Calculated properties

With hybrid DFT (HSE06), we obtain for a (11-20)-oriented surface of Li2Ba2SbBi [P-6m2] (4.9 Å film) a theoretical E_g^dir of 1.060 eV.

Calculations on a (010)-oriented surface of ZnBi2O4 [C2/m] (8.5 Å film) with r²SCAN+rVV10 yield a theoretical E_g^dir of 2.432 eV.

With r²SCAN+rVV10, we obtain for CaBi2O4 [R-3m] a theoretical E_g^dir of 2.668 eV.

Calculations on the (100) surface of La2OSe2 [Cmc21] (6.2 Å film) with hybrid DFT (HSE06) yield a theoretical E_g^dir of 2.518 eV.

Calculations on a two-dimensional (2D) nanosheet of SnFBr [P21/m] (1 layer) with HSEsol yield a theoretical E_g^dir of 3.818 eV.

With hybrid DFT (HSE06), we obtain for ordered AlP0.8Sb0.2 [Cm] a theoretical E_g^dir of 1.403 eV.

Calculations on a (001) film of MgZnO2 (about 12 Å thick ({110} on the underlying cubic axes), with Cd for the outermost Zn) with r²SCAN+D3(BJ) yield a theoretical E_g^dir of 0.925 eV.

Calculations on a (10-10)-oriented surface of K2HfH6 [P-62m] (10.9 Å film) with DFT (r2SCAN) yield a theoretical E_g^dir of 3.810 eV.

Calculations on the (100) surface of Cd2Zn3S4Se [Imm2] (7.9 Å film) with hybrid DFT (HSE06) yield a theoretical E_g^dir of 2.871 eV.

Calculations on a (010)-oriented surface of In2B2PAs3 [Cm] (7.5 Å film) with DFT-LDA yield a theoretical E_g^dir of 0.415 eV.

With hybrid DFT (HSE06), we obtain for a (001)-oriented surface of Ca3Ag2F8 [P2/m] (9.6 Å film) a theoretical E_g^dir of 4.485 eV.

Calculations on the (100) surface of GeO2 [Pnma] (9.7 Å film) with HSE12 yield a theoretical E_g^dir of 5.232 eV. In experiments on bulk GeO2 (rutile, P42/mnm), the band gap is 4.6 eV.

Calculations on BaSrCdAs2 [Cmc21] with r²SCAN+D4 yield a theoretical E_g^dir of 0.997 eV.

With hybrid DFT (HSE06), we obtain for a (100)-oriented surface of YCoSn [Pnma] (3.6 Å film) a theoretical E_g^dir of 0.669 eV.

Calculations on the (100) surface of tetragonal YOCl [P4/nmm] (7.7 Å film) with HSE06@PBE yield a theoretical E_g^dir of 6.167 eV.

Calculations on the (100) surface of InAlTe3 [P21/c] (12.4 Å film) with DFT-LDA yield a theoretical E_g^dir of 0.883 eV.